Simulation summary

Crystal & Symmetry & System & Method & Workfunction [eV] & lab value \\
\hline
NiSi2P3 & Imm2, #44 & (1 0 0) slab, 10.5 Å thick film & r2SCAN & 5.43 & - \\
RbFe2As2 & I4/mmm, #139 & (1 0 1) slab, 3.6 Å thick film & PBEsol & 4.23 & - \\
Ta2MoSi6 & C222, #21 & (0 0 1) slab, 13.1 Å thick film & PBEsol & 4.01 & - \\
rock-salt TiN & Fm-3m, #225 & (0 0 1) slab, 14.7 Å thick film & PBE & 2.63 & TiN (Fm-3m): work function 4.7 eV \\